First-principles data

the MgPtIn4(100) surface in I4/mcm, No. 140 (d_slab = 3.4 Å) was studied in r2SCAN, where its computed VBM–CBM gap equals 0.0 eV.

Within PET-OMat-S (machine-learned potential), a neutral Pt-on-Fe antisite in Fe2Pt3Ni3 in Pmmm (32-atom cell, from the pure elements) is found to have a formation energy E_f of 0.5 eV.

A neutral V_Hf center (site 2 of 2) in Hf3Ti2C5 in Immm, No. 71 (30-site supercell, all Δμ = 0 relative to the elemental phases) was studied in HSE06 (remark: doubtful: it includes the strain energy of another functional's geometry), where its formation energy E_f equals 10.8 eV.

An O_N center in HfTiN in P3m1, No. 156 (1-in-9 replacement) was studied in r2SCAN, where its mean density of states in a window of roughly ±0.4 eV centred on E_F equals 0.663 states/eV per atom.

Within MGGAC, a neutral V_O center (site 1 of 3) in YCrO4F in C2/m, No. 12 (28-atom simulation cell) is found to have a total spin moment m_s of the cell of 1.991 Bohr magnetons and a highest spin moment of any atom of 1.872 Bohr magnetons.

S substituting for N (site 3 of 6) in In7N6As in P1 (1 in 12) was studied in PBEsol, where its mean density of states in a window of roughly ±0.4 eV centred on E_F equals 0.095 states/eV per atom.

KLiTa2O6 in R3, No. 146 was studied in PBEsol, where its electron effective mass equals 0.84 m_0.

Within HSE06, the (110) surface of HfIrCoAl in F-43m (6.5 Å film) is found to have a magnetic moment per atom of 0.3 μ_B/atom.

A Mo_Ge center in inverse Heusler Fe2CoGe (1-in-8 replacement) was studied in r2SCAN+rVV10 (remark: doubtful: it includes the strain energy of another functional's geometry), where its ΔE_sub equals 0.8 eV.

Within TM, a neutral C vacancy (next to 2 C) in GeSi8C3 in Pmm2 (48-atom cell, from the pure elements) (remark: doubtful: it includes the strain energy of another functional's geometry) is found to have a formation energy E_f of 1.1 eV.

Within PET-OMat-S (machine-learned potential), the URhIn(10-10) surface in P-62m, No. 189 (d_slab = 12.3 Å) is found to have a surface energy of 1.2 J/m2.

Within r2SCAN, Ca2Pd2Ge in C2/c, No. 15 is found to have a mean density of states in a window of roughly ±0.2 eV centred on E_F of 0.507 states/eV per atom.

Li2RhGa in F-43m, No. 216 was studied in WC, where its mean density of states in a window of roughly ±0.4 eV centred on E_F equals 0.308 states/eV per atom.

Within HSE06, Ca substituting for Zn in Cu2ZnSnS4 in I-4 (1 in 4) is found to have a computed max. energy gap near E_F of 1.400 eV and a computed energy separation between the highest filled and lowest empty states of 1.400 eV.

Y2AsTe in C2/m was studied in r2SCAN, where its computed VBM–CBM gap equals 0.0 eV.

the HfSb2(101) surface in I4/mcm, No. 140 (d_slab = 9.0 Å) was studied in optB88-vdW, where its mean density of states in a window of roughly ±0.2 eV centred on E_F equals 0.398 states/eV per atom.

A (100) film of CaInN (about 11 Å thick (on the ordered crystal's own axes)) was studied in r2SCAN, where its work function φ equals 3.1 eV.

Within EAM (force field), the Mg2ZrTi(110) surface in P4mm, No. 99 (d_slab = 10.5 Å) is found to have a surface energy of 1.0 J/m2.

A Hg_Al center (site 1 of 4) in Al in P31m, No. 157 (1-in-54 replacement) was studied in r2SCAN, where its ΔE_sub equals 0.7 eV.

Within r2SCAN, an Al_Zn center (4-fold site) in LaZn3N3 in P63/mmc, No. 194 (1-in-18 replacement) (remark: doubtful) is found to have a total spin moment m_s of the cell of 0.250 Bohr magnetons and a highest spin moment of any atom of 0.034 Bohr magnetons.

A neutral La_i center in La2Te5 in Cmcm, No. 63 (La-rich limit, 28-atom supercell) was studied in r2SCAN+SOC (remark: doubtful: it includes the strain energy of another functional's geometry), where its formation energy E_f equals 2.0 eV.

the CoNi5(110) surface in P4/mmm, No. 123 (d_slab = 5.2 Å) was studied in HSE12, where its computed VBM–CBM gap equals 0.0 eV.

Within PET-OMAD-S (machine-learned potential), a neutral Mg_Pt center (next to 4 Mg and 5 Sc) in MgSc3Pt2 in Pmc21, No. 26 (24-site supercell, all Δμ = 0 relative to the elemental phases) is found to have a formation energy E_f of 3.2 eV.

the Pt4AuSn(001) surface in P21/m, No. 11 (d_slab = 13.8 Å) was studied in SevenNet-l3i5 (machine-learned potential), where its surface energy equals 0.8 J/m2.

La2FeAlO6 in R-3, No. 148 was studied in DD-RSH-CAM (remark: not the ground state), where its computed max. energy gap near E_F equals 5.823 eV, its computed energy separation between the highest filled and lowest empty states equals 5.823 eV and its highest spin moment of any atom equals 4.368 Bohr magnetons.

Within HLE16, Cl substituting for Te (site 2 of 2) in Zn4S3Te in R3m (1 in 6) is found to have a computed max. energy gap near E_F of 1.200 eV and a computed energy separation between the highest filled and lowest empty states of 0.000 eV.

Within N12, a neutral Ag vacancy (6-fold site) in SrAg5 in F-43m (24-atom cell, Ag-rich) (remark: doubtful: it includes the strain energy of another functional's geometry) is found to have a formation energy E_f of 0.7 eV.

A Pd_Y center in AlB2-type YB2 (1-in-18 replacement) was studied in r2SCAN, where its mean density of states in a window of roughly ±0.4 eV centred on E_F equals 0.283 states/eV per atom.

Within r2SCAN+D3(BJ)-ATM, the Y4AgZn(110) surface in P4/mmm, No. 123 (d_slab = 5.0 Å) is found to have a mean density of states in a window of roughly ±0.2 eV centred on E_F of 1.089 states/eV per atom.

Cd3HgZn4S8 in Pm, No. 6 was studied in HSE06, where its computed max. energy gap near E_F equals 2.068 eV and its computed energy separation between the highest filled and lowest empty states equals 2.068 eV.

the Cs5CuBi2(11-20) surface in R-3m, No. 166 (d_slab = 16.1 Å) was studied in HSE06, where its computed minimum vertical band gap equals 0.524 eV.

Within HSE06, Zr2PdGa in P4/mmm, No. 123 (remark: doubtful) is found to have a Fermi velocity averaged over the Fermi surface of 3.794 10⁵ m/s.